Computed values

Calculations on ordered Ge₀.₂₅Si₀.₇₅ (P2₁/m, #11) (external pressure of 1.5 GPa) with GW (G0W0 from PBE) yield a calculated minimum direct band gap of 0.747 eV.

With HSE06@PBE, we obtain for Zn3TeO6 (R3) (-3.6% biaxial strain in the (0001) plane) a calculated minimum direct band gap of 3.190 eV.